Compound & Space group & Theory & Result \\
\hline
CaCoF$_{4}$ & #65 & r2SCAN+U & site-averaged Co spin moment (incl. induced contributions) 3 μB \\
MgRu$_{2}$O$_{6}$ & #162 & r2SCAN meta-GGA & site-averaged Ru spin moment (incl. induced contributions) 2.69 μB \\
C$_{18}$H$_{28}$MnN$_{6}$O$_{2}$S$_{2}$ & #2 & r2SCAN+rVV10 & site-averaged Mn spin moment (incl. induced contributions) 5 μB \\
MnScO$_{3}$ & #185 & r2SCAN meta-GGA & site-averaged Mn spin moment (incl. induced contributions) 3.82 μB \\
Ba3NiRu2O9 & P-3m1 & r2SCAN meta-GGA & site-averaged Ni spin moment (incl. induced contributions) 1.91 μB; site-averaged Ru spin moment (incl. induced contributions) 2.77 μB \\
Zn2InCr3S8 & R-3m & r2SCAN meta-GGA & site-averaged Cr spin moment (incl. induced contributions) 3 μB \\
Sr$_{3}$CaMnO$_{6}$ & #167 & r2SCAN+U & site-averaged Mn spin moment (incl. induced contributions) 3 μB \\
Na$_{4}$CoO$_{4}$ & #2 & r2SCAN+U & site-averaged Co spin moment (incl. induced contributions) 5 μB \\
SnVO2 & C2/m & r2SCAN meta-GGA & site-averaged V spin moment (incl. induced contributions) 1.88 μB \\
LiMoF$_{4}$ & #14 & r2SCAN+U & site-averaged Mo spin moment (incl. induced contributions) 3 μB \\
Ca2FeAsO6 & P4mm & r2SCAN+U & site-averaged Fe spin moment (incl. induced contributions) 5 μB \\
Ba2CoO4 & Cmcm & r2SCAN+U & site-averaged Co spin moment (incl. induced contributions) 5 μB \\
Cs2AgCrBr6 & Fm-3m & r2SCAN+U+rVV10 & site-averaged Cr spin moment (incl. induced contributions) 3 μB \\
Ag$_{7}$CoF$_{12}$ & #2 & r2SCAN+U & site-averaged Co spin moment (incl. induced contributions) 4 μB \\
Cs$_{2}$LaGdS$_{4}$ & #164 & r2SCAN+rVV10 & site-averaged Gd spin moment (incl. induced contributions) 7 μB \\
Y$_{2}$CoAl$_{3}$ & #166 & r2SCAN meta-GGA & site-averaged Co spin moment (incl. induced contributions) 1.05 μB \\
Al$_{3}$CrO$_{6}$ & #7 & r2SCAN+U & site-averaged Cr spin moment (incl. induced contributions) 3 μB \\
Sr$_{3}$Fe$_{2}$NbO$_{9}$ & #164 & r2SCAN meta-GGA & site-averaged Fe spin moment (incl. induced contributions) 4.43 μB \\
CaCu$_{3}$Pt$_{4}$O$_{12}$ & #204 & r2SCAN meta-GGA & site-averaged Cu spin moment (incl. induced contributions) 1 μB \\
BaCaMnTe3 & Pnma & r2SCAN meta-GGA & site-averaged Mn spin moment (incl. induced contributions) 4.91 μB \\
CoPtTeO$_{6}$ & #102 & r2SCAN+U & site-averaged Co spin moment (incl. induced contributions) 3 μB \\
TlTcHBr$_{6}$ & #1 & r2SCAN+rVV10 & site-averaged Tc spin moment (incl. induced contributions) 3 μB \\
CrF6Ti & C2/m & r2SCAN+U & site-averaged Cr spin moment (incl. induced contributions) 3 μB; site-averaged Ti spin moment (incl. induced contributions) 1 μB \\
ScOsO4 & P21/c & r2SCAN meta-GGA & site-averaged Os spin moment (incl. induced contributions) 2.51 μB \\